Simulation summary

BaSr3Pd [I4mm] by DFT (r2SCAN) => cell parameter a 6.147 Å, unit-cell edge length c 12.69 Å
SrNiTeO6 (11-20) surface [P312, #149], 10.0 Å thin film by SCAN+rVV10 (remark: doubtful: it includes the strain energy of another functional's geometry) => E_surf 1.6 J m⁻²
ScNi2Ge3 (001) surface [I4/mmm, #139], 11.9 Å thin film by DFT (LDA) => D(E) averaged from about 0.2 eV below to about 0.2 eV above E_F 0.748 states/eV per atom
Cu2InAlSe4 (100) surface [I-42m, #121], 14.2 Å thin film by DFT (r2SCAN) => electron affinity (EA) 4.2 eV
Hf3TiN4 [C2/m], O substituting for N (site 1 of 5), 1 in 24 by DFT (r2SCAN) => cell parameter a 10.02 Å, cell length b 4.465 Å, unit-cell edge length c 8.943 Å, average bond length at the dopant site (6 nearest neighbors) 2.313 Å, relative variation of the volume per atom 0.105 %
FeGaGe [Fddd], (010) surface, 8.5 Å film by HSE12s (remark: doubtful) => electron work function 4.0 eV
CaLaCuGa, thin (110)-oriented layer, thickness ≈ 10 Å by HISS => calculated band gap E_g 0.0 eV
Mg14AgIn [P4/mmm, #123], neutral vacancy on the Mg sublattice (V_{Mg}) (site 2 of 5), 32-atom simulation cell, with respect to the elemental phases by r²SCAN+rVV10 (remark: doubtful: it includes the strain energy of another functional's geometry) => formation energy 1.0 eV
NpN [Fm-3m, #225], Hf-for-Np substitution (Hf_{Np}), 1 in every 16 substituted by DFT-PBEsol => D(E) averaged from about 0.4 eV below to about 0.4 eV above E_F 1.892 states/eV per atom, near-E_F spin polarization 67.25 %, total magnetic moment per cell 41.24 Bohr magnetons, largest local spin magnetic moment μ_spin 2.399 Bohr magnetons
NbCoP [P-62m], (10-10) surface, 15.6 Å film by DFT (r2SCAN) => average nearest-neighbor distance 2.329 Å, vertical distance between the film's topmost and bottommost nuclei 14.46 Å, shortest interatomic contact 2.246 Å
In8P7Sb [R3m], neutral Sb-on-In antisite (site 7 of 8), 48-atom cell by DFT-PBEsol => calculated E_gap (HOMO-LUMO) 0.000 eV
Ba5BiAs2 [I4/mcm, #140], neutral vacancy on the Bi sublattice (V_{Bi}), 32-atom simulation cell, with respect to the elemental phases by vdW-DF-cx (remark: doubtful: it includes the strain energy of another functional's geometry) => formation energy 4.8 eV